Computed values

1. Dy7Ir2Te2 [Imm2]: DFT-r2SCAN mean screening shift of the Te 3d5/2 core level 0.71 eV